Simulation summary

formula	symmetry	case	theory	remark	result
Mn2NiPd3Ge3	Amm2, No. 38	-	AM05	-	atomic volume 13.8 Å³/atom
HfNbTi2O8	Pmmm, No. 47	-	r²SCAN	-	density of states within about 0.4 eV of the Fermi energy 0.379 states/eV per atom
B3PAsSb	P3m1	(11-20) surface, 6.8 Å film	r²SCAN	doubtful: it includes the strain energy of another functional's geometry	surface energy 1.28 J/m2
YScInN3	Imm2, No. 44	neutral Sc on the In site, 30-atom cell	LDA	-	calculated largest spacing between adjacent energy levels near the Fermi level 1.003 eV; calculated occupied-unoccupied gap 1.003 eV